Computed values

formula & space group & case & method & result & measured \\
\hline
InGa5N6 & Cm & - & r²SCAN & calculated density 6.266 g/cm3; average nearest-neighbor distance 1.960 Å; cell parameter a 12.00 Å; unit-cell parameter b 3.242 Å; lattice parameter c 7.723 Å; β (conventional cell) 105.1 degrees & - \\
CoCu & Fd-3m, cubic & - & PBEsol & calculated density 9.361 g/cm3; average nearest-neighbor distance 2.486 Å; cell parameter a 7.031 Å & - \\
GeSnS4 & I-4, tetragonal & - & PBEsol & calculated density 3.475 g/cm3; average nearest-neighbor distance 2.256 Å; cell parameter a 5.700 Å; lattice parameter c 9.403 Å; ⟨d_NN⟩ (Sn site, 4-fold coordination) 2.419 Å & - \\
NiPbC & F-43m, cubic & - & PBEsol & calculated density 10.11 g/cm3; average nearest-neighbor distance 2.457 Å; cell parameter a 5.674 Å; ⟨d_NN⟩ (Pb site, 4-fold coordination) 2.457 Å & - \\
Li3Ag & I4/mmm, tetragonal & - & PBEsol & calculated density 3.316 g/cm3; average nearest-neighbor distance 2.801 Å; cell parameter a 4.121 Å; lattice parameter c 7.591 Å; shortest Ag–X distance (X any atom) 2.801 Å & - \\
WNbSe2Te2 & P3m1, trigonal & - & rev-vdW-DF2 & calculated density 8.106 g/cm3; average nearest-neighbor distance 2.644 Å; cell parameter a 3.488 Å; lattice parameter c 13.41 Å; ⟨d_NN⟩ (Nb site, 6-fold coordination) 2.694 Å & - \\
InGaAlSb3 & P3m1, trigonal & - & PBEsol & calculated density 5.206 g/cm3; average nearest-neighbor distance 2.685 Å; cell parameter a 4.412 Å; lattice parameter c 21.82 Å; ⟨d_NN⟩ (Sb site, 4-fold coordination) 2.712 Å & - \\
CuAuRe2O8 & I-4 & - & r²SCAN & calculated density 8.046 g/cm3; average nearest-neighbor distance 1.844 Å; cell parameter a 5.453 Å; lattice parameter c 10.56 Å; ⟨d_NN⟩ (Cu site, 8-fold coordination) 2.455 Å & - \\
B2 AuZn & Pm-3m & -3.6% biaxial strain in the (001) plane & PBEsol & calculated density 14.22 g/cm3; average nearest-neighbor distance 2.718 Å; minimum distance from Zn to its nearest neighbors 2.718 Å; first-shell Zn bond distance (max.) 2.718 Å; (001) out-of-plane strain 7.596 % & - \\
WC-type molybdenum mononitride & P-6m2, hexagonal & - & PBE & calculated density 8.955 g/cm3; average nearest-neighbor distance 2.188 Å; cell parameter a 2.873 Å; lattice parameter c 2.853 Å; ⟨d_NN⟩ (Mo site, 6-fold coordination) 2.188 Å & a = 2.86, c = 2.8 Å (Bh (WC type)); MoN (hexagonal): density 9.18 g/cm³ (theoretical (full) density) \\
BaGd & Pm-3m & +2% biaxial strain in the (001) plane & LDA & calculated density 6.335 g/cm3; average nearest-neighbor distance 3.691 Å; minimum distance from Gd to its nearest neighbors 3.691 Å; first-shell Gd bond distance (max.) 3.691 Å; (001) out-of-plane strain -3.921 % & - \\
SnGe3Se4 & R3m, rhombohedral & - & PBEsol & calculated density 5.812 g/cm3; average nearest-neighbor distance 2.689 Å & - \\
Cs2Ge2Cl3Br3 & P-4m2, tetragonal & - & PBE & calculated density 3.789 g/cm3; average nearest-neighbor distance 2.950 Å; cell parameter a 5.500 Å; lattice parameter c 10.97 Å; ⟨d_NN⟩ (Ge site, 6-fold coordination) 2.747 Å & - \\
HfPd2Te4Se2 & P3m1, trigonal & - & PBE+D3(BJ) & calculated density 8.185 g/cm3; average nearest-neighbor distance 2.689 Å; cell parameter a 3.894 Å; lattice parameter c 16.37 Å; ⟨d_NN⟩ (Hf site, 6-fold coordination) 2.873 Å & - \\
NdCd & Pm-3m, cubic & +2% biaxial strain in the (110) plane & PBEsol & calculated density 7.516 g/cm3; average nearest-neighbor distance 3.294 Å; minimum distance from Cd to its nearest neighbors 3.294 Å; first-shell Cd bond distance (max.) 3.361 Å; (110) out-of-plane strain -1.078 % & - \\
SnCdS2 & P4/mmm, tetragonal & - & PBEsol & calculated density 5.681 g/cm3; average nearest-neighbor distance 2.778 Å; cell parameter a 3.941 Å; lattice parameter c 5.557 Å; ⟨d_NN⟩ (Cd site, 6-fold coordination) 2.784 Å & - \\
Sn3Sb2 & Pn-3m, cubic & +1% biaxial strain in the (001) plane & PBEsol & calculated density 5.652 g/cm3; average nearest-neighbor distance 3.059 Å; minimum distance from Sb to its nearest neighbors 3.059 Å; first-shell Sb bond distance (max.) 3.059 Å; (001) out-of-plane strain -1.744 % & - \\
calcite (calcium carbonate) & - & - & PBE & calculated density 2.615 g/cm3; average nearest-neighbor distance 1.517 Å; cell parameter a 5.054 Å; lattice parameter c 17.24 Å; ⟨d_NN⟩ (Ca site, 6-fold coordination) 2.387 Å & density 2.71 g/cm³ (calcite, at STP), a = 4.994, c = 17.08 Å (calcite) \\
CdCl2-type cobalt dichloride & R-3m, rhombohedral & - & rev-vdW-DF2 & calculated density 3.603 g/cm3; average nearest-neighbor distance 2.414 Å; cell parameter a 3.474 Å; lattice parameter c 17.17 Å; ⟨d_NN⟩ (Co site, 4-fold coordination) 2.414 Å & density 3.356 g/cm³ (hexagonal, 298 K), a = 3.544 Å (CdCl2 type) \\
SiSn & R3m, rhombohedral & - & PBEsol & calculated density 4.546 g/cm3; average nearest-neighbor distance 2.535 Å; cell parameter a 4.214 Å; lattice parameter c 41.84 Å; ⟨d_NN⟩ (Sn site, 4-fold coordination) 2.669 Å & - \\
VTaNb2N4 & P3m1, trigonal & - & r²SCAN & calculated density 9.525 g/cm3; average nearest-neighbor distance 2.179 Å; cell parameter a 2.907 Å; lattice parameter c 11.28 Å; ⟨d_NN⟩ (V site, 6-fold coordination) 2.125 Å & - \\
Cr4GaS8 & F-43m, cubic & - & PBE & calculated density 3.650 g/cm3; average nearest-neighbor distance 2.328 Å; cell parameter a 9.906 Å; ⟨d_NN⟩ (Cr site, 6-fold coordination) 2.399 Å & - \\
Ge2In2Te5 & P-3m1, trigonal & - & rev-vdW-DF2 & calculated density 6.345 g/cm3; average nearest-neighbor distance 2.936 Å; cell parameter a 4.264 Å; lattice parameter c 16.84 Å; ⟨d_NN⟩ (In site, 6-fold coordination) 3.041 Å & - \\
Sn2SSe & P4/mmm, tetragonal & - & LDA & calculated density 5.912 g/cm3; average nearest-neighbor distance 2.903 Å; cell parameter a 4.105 Å; lattice parameter c 5.807 Å; ⟨d_NN⟩ (Sn site, 6-fold coordination) 2.903 Å & - \\
Ga2Al2N3As & P3m1, trigonal & - & PBE & calculated density 4.740 g/cm3; average nearest-neighbor distance 2.014 Å; cell parameter a 3.321 Å; lattice parameter c 11.38 Å; ⟨d_NN⟩ (As site, 4-fold coordination) 2.384 Å & - \\
GeSiO4 & Imm2 & - & PBEsol & calculated density 5.233 g/cm3; average nearest-neighbor distance 1.809 Å; cell parameter a 6.106 Å; unit-cell parameter b 6.128 Å; lattice parameter c 11.17 Å & - \\
rock-salt tin antimonide & - & +1.6% biaxial strain in the (001) plane & PBEsol & calculated density 6.877 g/cm3; average nearest-neighbor distance 3.034 Å; minimum distance from Sn to its nearest neighbors 3.034 Å; first-shell Sn bond distance (max.) 3.094 Å; (001) out-of-plane strain -0.368 % & unstrained SnSb (B1, Fm-3m): density 6.94 g/cm³ \\
cubic perovskite lead zirconium oxide & - & started as Pmmm & PBE & calculated density 7.892 g/cm3; average nearest-neighbor distance 2.262 Å; cell parameter a 4.177 Å; shortest Pb–X distance (X any atom) 2.954 Å & density 7.9826 g/cm³ (cubic perovskite, 520 K, X-ray density from lattice constant), a = 4.16 Å (cubic perovskite, paraelectric, 523 K) \\
RuCoPdSi6 & Imm2, orthorhombic & - & PBE & calculated density 5.540 g/cm3; average nearest-neighbor distance 2.346 Å; cell parameter a 3.843 Å; unit-cell parameter b 6.233 Å; lattice parameter c 10.89 Å; ⟨d_NN⟩ (Pd site, 8-fold coordination) 2.556 Å & - \\
Li6AsPO8 & P23, cubic & - & r²SCAN & calculated density 2.911 g/cm3; average nearest-neighbor distance 1.772 Å; cell parameter a 5.397 Å; ⟨d_NN⟩ (Li site, 4-fold coordination) 2.038 Å & - \\
Sb2AlP3 & Cm, monoclinic & - & PBEsol & calculated density 5.079 g/cm3; average nearest-neighbor distance 2.578 Å; cell parameter a 12.02 Å; unit-cell parameter b 5.401 Å; lattice parameter c 3.864 Å; β (conventional cell) 108.6 degrees & - \\
WSnC2 & P3m1, trigonal & - & PBE & calculated density 9.136 g/cm3; average nearest-neighbor distance 2.062 Å; cell parameter a 3.372 Å; lattice parameter c 6.029 Å; ⟨d_NN⟩ (Sn site, 4-fold coordination) 2.213 Å & - \\